Computed values

Within LDA, N2OSiTi (Cc) (under uniaxial strain of -1% in the [001] direction) is found to have a calculated smallest direct gap of 2.400 eV.
Within PBE0@PBE, Ba3O9Sn2Zr (P4/mmm) ((001) plane strained biaxially by +2.4%) is found to have a calculated smallest direct gap of 3.516 eV.
Ag2GeO2 (C2/c) (under uniaxial strain of +1% in the [001] direction) was studied in PBEsol, where its hole mass (harmonic mean over directions) equals 0.812 m_e, its energy relative to the unstrained cell equals 0.369 meV/atom and its uniaxial stress, positive in tension equals 0.983 GPa.
As2Sc2Te3 (R-3m) was studied in PBE+D3(BJ), where its formation energy equals -0.1 eV/atom.
Within optB88-vdW, CdI2-type HfSe2 is found to have a volume of 25 Å³/atom.
Ba2BiNbO6 (P4/mmm) (10 GPa) was studied in r²SCAN, where its volume equals 15 Å³/atom.
Within HSE03, GeTiO4 (Cmmm) (on the lattice of GeSiO4) is found to have a calculated band gap of 2.9 eV.
Within r²SCAN, Cs4F12Mn3Sr (R-3m) is found to have a magnetic moment of 0.2 μB/atom.